DFT results

r²SCAN+D3(BJ) gives H2 Hf1 Se1 (#166) (under biaxial strain of -3% in the (0001) plane, other dimensions fixed) a minimum optical phonon frequency ω_min at the Γ point (imaginary modes negative) of 50.48 cm^-1.
PBEsol gives Zn4AsPN6 (Cm) (+2% biaxial strain in the (010) plane) a minimum optical phonon frequency ω_min at the Γ point (imaginary modes negative) of 121.5 cm^-1, a relative permittivity ε_r (electronic contribution, averaged over directions) of 6.032 and an orientationally averaged refractive index in the long-wavelength limit of 2.456.